Calculations on the gas-phase TS for protolytic formation of CoI(CO)₃ from Co(CH₂CHCH₂)(CO)₃ and HI with release of CH₃CHCH₂ (on the singlet surface) with ωB97X-D3(BJ) yield a H-C distance (forming bond) of 1.39 Å and a H-C Mayer bond order (forming bond) of 0.36. Calculations on the transition state of the gas-phase protolysis Ni(CH2CHCH2)Cp + H2O2 → Ni(OOH)Cp + CH3CHCH2 (singlet path) with ωB97X-D3(BJ) yield a H-C distance (forming bond) of 1.41 Å and a H-C Mayer bond order (forming bond) of 0.51. Calculations on the gas-phase protolysis Cu(P(CH3)3)Cp + HCOOH → Cu(P(CH3)3)(HCOO) + CpH with ωB97X-D3(BJ) yield a H-C distance (new bond in the second product) of 1.11 Å and a H-C Mayer bond order (new bond in the second product) of 0.92. With ωB97X-D3(BJ), we obtain for the transition state of the gas-phase protolysis Ni(CH2CHCH2)Cp + HBr → Ni(CH2CHCH2)Br + CpH (on the singlet surface) a H-C distance (forming bond) of 1.31 Å and a H-C Mayer bond order (forming bond) of 0.52. Calculations on the transition state of the gas-phase protolysis Pt(CH3)2(cod) + CH3CH(CH3)OH → Pt(CH3CH(CH3)O)(CH3)(cod) + CH4 (singlet path; cod: 1,5-cyclooctadiene) with ωB97X-D3(BJ) yield a H-C distance (forming bond) of 1.39 Å and a H-C Mayer bond order (forming bond) of 0.49. Calculations on the transition state of the gas-phase silylation Ir(EtCp)(CO)2 + SiH4 → Ir(SiH3)(CO)2 + EtCpH (singlet path, step 1 of 2; EtCpH: 1-ethylcyclopentadiene) with ωB97X-D3(BJ) yield a H-C distance (bond that the reaction forms) of 2.86 Å and a H-C Mayer bond order (bond that the reaction forms) of 0.00.